Calculated properties

When Ca2Cu5Ga4 in Fmmm is calculated with r2SCAN, the enthalpy of formation is -0.28 eV atom⁻¹.
When Cd1 Mg1 S2 in P1, no. 1 is calculated with r2SCAN, the enthalpy of formation is -1.16 eV atom⁻¹.
We ran r2SCAN on Fe1 Nb1 Si1 in Cmcm, no. 63 and found that its enthalpy of formation is -0.51 eV atom⁻¹.
When Tb3Au5Zn in Cmcm is calculated with r2SCAN, the enthalpy of formation is -0.88 eV atom⁻¹.
When Cu2 Ni1 Y1 in Cmcm, no. 63 is calculated with r2SCAN, the enthalpy of formation is -0.23 eV atom⁻¹.
When B1 Rh1 Ru2 Y1 in P4/mmm, no. 123 is calculated with r2SCAN, the enthalpy of formation is -0.48 eV atom⁻¹.
When CdBeS2 in P-4m2 is calculated with r2SCAN, the enthalpy of formation is -0.92 eV atom⁻¹.
When Mn6 Ta5 Ti1 in Cmmm, no. 65 is calculated with r2SCAN, the enthalpy of formation is -0.14 eV atom⁻¹.
We ran r2SCAN+rVV10 on Br4 I2 Pu1 Tl2 in Immm, no. 71 and found that its enthalpy of formation is -1.19 eV atom⁻¹.
We ran r2SCAN+rVV10 on Li1 Na1 Se4 Sn2 in Fmm2, no. 42 and found that its enthalpy of formation is -0.77 eV atom⁻¹.
When Ag1 F6 In1 Na1 in P42nm, no. 102 is calculated with r2SCAN, the enthalpy of formation is -2.34 eV atom⁻¹.
When ZrFePt2 in I4/mmm is calculated with r2SCAN, the enthalpy of formation is -0.79 eV atom⁻¹.
We ran r2SCAN+rVV10 on As1 Rb1 Se3 in P21, no. 4 and found that its enthalpy of formation is -0.59 eV atom⁻¹.
When LaAg4Zn2 in I4/mmm is calculated with r2SCAN, the enthalpy of formation is -0.20 eV atom⁻¹.
We ran r2SCAN on Ca1 F8 Hg1 Na2 in P2/m, no. 10 and found that its enthalpy of formation is -2.46 eV atom⁻¹.
When Sc2CuZn in P4/mmm is calculated with r2SCAN, the enthalpy of formation is -0.34 eV atom⁻¹.
When CaIrGa in Pnma is calculated with r2SCAN, the enthalpy of formation is -0.67 eV atom⁻¹.
When B2 Mn6 Si1 in Immm, no. 71 is calculated with r2SCAN, the enthalpy of formation is -0.25 eV atom⁻¹.
We ran r2SCAN+rVV10 on Pt1 Rh1 Te3 in R-3m, no. 166 and found that its enthalpy of formation is -0.41 eV atom⁻¹.
We ran r2SCAN on Co2 Fe1 Ir9 in P4/mmm, no. 123 and found that its enthalpy of formation is 0.00 eV atom⁻¹.
We ran r2SCAN on Ba1 In2 Si2 in Cmcm, no. 63 and found that its enthalpy of formation is -0.33 eV atom⁻¹.
When face-centered cubic Ru is calculated with r2SCAN, the enthalpy of formation is 0.12 eV atom⁻¹.
We ran r2SCAN on F8 Sr1 Y2 in P4/mmm, no. 123 and found that its enthalpy of formation is -4.34 eV atom⁻¹.
We ran r2SCAN on Pt1 Zn3 Zr4 in Pmm2, no. 25 and found that its enthalpy of formation is -0.48 eV atom⁻¹.